{"compound": "Li2HgSiSe4", "space_group": "I-42m", "method": "r2SCAN+rVV10", "remark": "with most of the surface rearranged", "elongation of the equilibrium shape": 1, "flatness of the equilibrium shape": 1.07, "share of the equilibrium shape on its main form of face [%]": 52, "mean surface energy of the equilibrium shape [J/m²]": 0.48, "formation energy of a 5 nm particle [eV per atom]": -0.735, "sphericity of the equilibrium shape": 0.95}
{"compound": "PtY2Zn16", "space_group": "R3m", "method": "r2SCAN+rVV10", "elongation of the equilibrium shape": 1, "flatness of the equilibrium shape": 1.032, "mean surface energy of the equilibrium shape [J/m²]": 1.50, "formation energy of a 5 nm particle [eV per atom]": -0.174, "sphericity of the equilibrium shape": 0.98}
{"compound": "γ-Nb4N3", "space_group": "I4/mmm", "method": "r²SCAN", "elongation of the equilibrium shape": 1.04, "flatness of the equilibrium shape": 1, "share of the equilibrium shape on its main form of face [%]": 56, "mean surface energy of the equilibrium shape [J/m²]": 1.86, "formation energy of a 5 nm particle [eV per atom]": -0.940, "sphericity of the equilibrium shape": 0.85}
{"compound": "CaVP2O7", "space_group": "P-1", "method": "r2SCAN+U", "elongation of the equilibrium shape": 1.092, "flatness of the equilibrium shape": 1.36, "share of the equilibrium shape on its main form of face [%]": 29, "mean surface energy of the equilibrium shape [J/m²]": 0.66, "formation energy of a 5 nm particle [eV per atom]": -2.726, "sphericity of the equilibrium shape": 0.85}
{"compound": "SbSc2", "space_group": "P4/nmm", "method": "r2SCAN+rVV10", "elongation of the equilibrium shape": 1, "flatness of the equilibrium shape": 1.13, "mean surface energy of the equilibrium shape [J/m²]": 1.17, "formation energy of a 5 nm particle [eV per atom]": -0.695, "sphericity of the equilibrium shape": 0.91}
{"compound": "Bi2La4O", "space_group": "I4/mmm", "method": "r2SCAN+rVV10", "elongation of the equilibrium shape": 1, "flatness of the equilibrium shape": 1.37, "mean surface energy of the equilibrium shape [J/m²]": 0.725, "formation energy of a 5 nm particle [eV per atom]": -1.430}
{"compound": "Sc3Te", "space_group": "Cmcm", "method": "r2SCAN+rVV10", "elongation of the equilibrium shape": 1.03, "flatness of the equilibrium shape": 1.07, "share of the equilibrium shape on its main form of face [%]": 36, "mean surface energy of the equilibrium shape [J/m²]": 1.14, "formation energy of a 5 nm particle [eV per atom]": -0.479, "sphericity of the equilibrium shape": 0.95}
{"compound": "Pt2Mo-type MoNi2", "method": "r²SCAN", "elongation of the equilibrium shape": 1, "flatness of the equilibrium shape": 1.09, "share of the equilibrium shape on its main form of face [%]": 35.8, "mean surface energy of the equilibrium shape [J/m²]": 2.75, "formation energy of a 5 nm particle [eV per atom]": 0.220, "sphericity of the equilibrium shape": 0.95}
{"compound": "Hf3P2Ru3Si", "space_group": "P-62m", "method": "r²SCAN", "elongation of the equilibrium shape": 1, "flatness of the equilibrium shape": 1.05, "mean surface energy of the equilibrium shape [J/m²]": 1.949, "formation energy of a 5 nm particle [eV per atom]": -0.904, "sphericity of the equilibrium shape": 0.92}
{"compound": "NiSY2", "space_group": "Cmcm", "method": "r²SCAN", "elongation of the equilibrium shape": 1.03, "flatness of the equilibrium shape": 1.421, "share of the equilibrium shape on its main form of face [%]": 53, "mean surface energy of the equilibrium shape [J/m²]": 0.90, "formation energy of a 5 nm particle [eV per atom]": -1.157, "sphericity of the equilibrium shape": 0.84}
{"compound": "Cu2Pd3Sr", "space_group": "P6/mmm", "method": "r²SCAN", "elongation of the equilibrium shape": 1.15, "flatness of the equilibrium shape": 1, "share of the equilibrium shape on its main form of face [%]": 26, "mean surface energy of the equilibrium shape [J/m²]": 1.37, "formation energy of a 5 nm particle [eV per atom]": -0.208, "sphericity of the equilibrium shape": 0.98}
{"compound": "Ho4Mg3Ni2", "space_group": "P2/m", "method": "r²SCAN", "elongation of the equilibrium shape": 1.16, "flatness of the equilibrium shape": 1.117, "share of the equilibrium shape on its main form of face [%]": 18, "mean surface energy of the equilibrium shape [J/m²]": 1.04, "formation energy of a 5 nm particle [eV per atom]": -0.073, "sphericity of the equilibrium shape": 0.93}
{"compound": "Hf2NTi", "space_group": "Immm", "method": "r²SCAN", "elongation of the equilibrium shape": 1.03, "flatness of the equilibrium shape": 1.06, "share of the equilibrium shape on its main form of face [%]": 48, "mean surface energy of the equilibrium shape [J/m²]": 2.088, "formation energy of a 5 nm particle [eV per atom]": -0.742, "sphericity of the equilibrium shape": 0.90}
{"compound": "RbGe3As3", "space_group": "Pnma", "method": "r2SCAN+rVV10", "elongation of the equilibrium shape": 1.02, "flatness of the equilibrium shape": 1.68, "share of the equilibrium shape on its main form of face [%]": 29, "mean surface energy of the equilibrium shape [J/m²]": 0.53, "formation energy of a 5 nm particle [eV per atom]": -0.141, "sphericity of the equilibrium shape": 0.89}
{"compound": "In2GeTe", "space_group": "I-42d", "method": "r2SCAN+rVV10", "elongation of the equilibrium shape": 1.07, "flatness of the equilibrium shape": 1, "share of the equilibrium shape on its main form of face [%]": 37, "mean surface energy of the equilibrium shape [J/m²]": 0.601, "formation energy of a 5 nm particle [eV per atom]": -0.062, "sphericity of the equilibrium shape": 0.95}
{"compound": "Sc2Mg2Hf", "space_group": "I4/mmm", "method": "r²SCAN", "elongation of the equilibrium shape": 1, "flatness of the equilibrium shape": 1.41, "share of the equilibrium shape on its main form of face [%]": 34, "mean surface energy of the equilibrium shape [J/m²]": 1.12, "formation energy of a 5 nm particle [eV per atom]": 0.182, "sphericity of the equilibrium shape": 0.90}
{"compound": "Al4Ge2W3", "space_group": "C2", "method": "r²SCAN", "elongation of the equilibrium shape": 1.09, "flatness of the equilibrium shape": 1.01, "mean surface energy of the equilibrium shape [J/m²]": 2.01, "formation energy of a 5 nm particle [eV per atom]": 0.150, "sphericity of the equilibrium shape": 0.95}
{"compound": "HgLi2Se4Sn", "space_group": "I-42m", "method": "r2SCAN+rVV10", "remark": "with most of the surface rearranged", "elongation of the equilibrium shape": 1, "flatness of the equilibrium shape": 1.032, "share of the equilibrium shape on its main form of face [%]": 65, "mean surface energy of the equilibrium shape [J/m²]": 0.48, "formation energy of a 5 nm particle [eV per atom]": -0.686, "sphericity of the equilibrium shape": 0.93}
{"compound": "ordered Hf0.5Ti1.5N", "space_group": "Amm2", "method": "r²SCAN", "elongation of the equilibrium shape": 1.03, "flatness of the equilibrium shape": 1.049, "share of the equilibrium shape on its main form of face [%]": 24, "mean surface energy of the equilibrium shape [J/m²]": 2.38, "formation energy of a 5 nm particle [eV per atom]": -1.159, "sphericity of the equilibrium shape": 0.94}
{"compound": "Ag2RaS2", "space_group": "I4_1/amd", "method": "r²SCAN", "remark": "with most of the surface rearranged", "elongation of the equilibrium shape": 1.2, "flatness of the equilibrium shape": 1, "share of the equilibrium shape on its main form of face [%]": 44, "mean surface energy of the equilibrium shape [J/m²]": 0.39, "formation energy of a 5 nm particle [eV per atom]": -0.923, "sphericity of the equilibrium shape": 0.92}
{"compound": "monoclinic BaBiO3", "space_group": "C2/m", "method": "r²SCAN", "elongation of the equilibrium shape": 1.083, "flatness of the equilibrium shape": 1.06, "share of the equilibrium shape on its main form of face [%]": 19, "mean surface energy of the equilibrium shape [J/m²]": 0.65, "formation energy of a 5 nm particle [eV per atom]": -1.910, "sphericity of the equilibrium shape": 0.95}
{"compound": "ordered Cd0.2Zn0.8Se", "space_group": "I-4m2", "method": "r2SCAN+rVV10", "elongation of the equilibrium shape": 1, "flatness of the equilibrium shape": 1, "share of the equilibrium shape on its main form of face [%]": 66, "mean surface energy of the equilibrium shape [J/m²]": 0.527, "formation energy of a 5 nm particle [eV per atom]": -0.697, "sphericity of the equilibrium shape": 0.91}
{"compound": "ScZr2N3", "space_group": "Immm", "method": "r²SCAN", "elongation of the equilibrium shape": 1.02, "flatness of the equilibrium shape": 1.003, "mean surface energy of the equilibrium shape [J/m²]": 1.57, "formation energy of a 5 nm particle [eV per atom]": -1.880, "sphericity of the equilibrium shape": 0.81}
{"compound": "Hg3In", "space_group": "C222", "method": "r2SCAN+rVV10", "remark": "with most of the surface rearranged", "elongation of the equilibrium shape": 1.09, "flatness of the equilibrium shape": 1.04, "share of the equilibrium shape on its main form of face [%]": 33, "mean surface energy of the equilibrium shape [J/m²]": 0.46, "formation energy of a 5 nm particle [eV per atom]": 0.092, "sphericity of the equilibrium shape": 0.94}
{"compound": "Ca3Ni4Si4", "space_group": "I-43m", "method": "r²SCAN", "elongation of the equilibrium shape": 1, "flatness of the equilibrium shape": 1, "share of the equilibrium shape on its main form of face [%]": 39, "mean surface energy of the equilibrium shape [J/m²]": 1.34, "formation energy of a 5 nm particle [eV per atom]": -0.444, "sphericity of the equilibrium shape": 0.98}
{"compound": "CoH5Li4", "space_group": "I4/m", "method": "r²SCAN", "elongation of the equilibrium shape": 1, "flatness of the equilibrium shape": 1, "mean surface energy of the equilibrium shape [J/m²]": 0.58, "formation energy of a 5 nm particle [eV per atom]": -0.346}
{"compound": "Pt2Sc7Te2", "space_group": "Imm2", "method": "r2SCAN+rVV10", "elongation of the equilibrium shape": 1.36, "flatness of the equilibrium shape": 1.01, "share of the equilibrium shape on its main form of face [%]": 39, "mean surface energy of the equilibrium shape [J/m²]": 1.176, "formation energy of a 5 nm particle [eV per atom]": -0.854, "sphericity of the equilibrium shape": 0.93}
{"compound": "BiHg8", "space_group": "P-1", "method": "r2SCAN+rVV10", "elongation of the equilibrium shape": 1.06, "flatness of the equilibrium shape": 1.05, "share of the equilibrium shape on its main form of face [%]": 22, "mean surface energy of the equilibrium shape [J/m²]": 0.457, "formation energy of a 5 nm particle [eV per atom]": 0.123}
{"compound": "NaO7P2RbZn", "space_group": "P2_1/c", "method": "r²SCAN", "elongation of the equilibrium shape": 1.47, "flatness of the equilibrium shape": 1.04, "share of the equilibrium shape on its main form of face [%]": 28, "mean surface energy of the equilibrium shape [J/m²]": 0.556, "formation energy of a 5 nm particle [eV per atom]": -2.305, "sphericity of the equilibrium shape": 0.90}
{"compound": "InGaSb2", "space_group": "I-42d", "method": "r2SCAN+rVV10", "elongation of the equilibrium shape": 1, "flatness of the equilibrium shape": 1.019, "share of the equilibrium shape on its main form of face [%]": 52, "mean surface energy of the equilibrium shape [J/m²]": 0.62, "formation energy of a 5 nm particle [eV per atom]": -0.042, "sphericity of the equilibrium shape": 0.94}
{"compound": "ordered Hg0.8Cd0.2Te", "space_group": "I-4m2", "method": "r2SCAN+rVV10", "elongation of the equilibrium shape": 1, "flatness of the equilibrium shape": 1.23, "mean surface energy of the equilibrium shape [J/m²]": 0.277, "formation energy of a 5 nm particle [eV per atom]": -0.151, "sphericity of the equilibrium shape": 0.91}
{"compound": "ordered Hf0.5Zr1.5N", "space_group": "P-3m1", "method": "r2SCAN+rVV10", "elongation of the equilibrium shape": 1.05, "flatness of the equilibrium shape": 1, "share of the equilibrium shape on its main form of face [%]": 66, "mean surface energy of the equilibrium shape [J/m²]": 2.02, "formation energy of a 5 nm particle [eV per atom]": -1.130, "sphericity of the equilibrium shape": 0.90}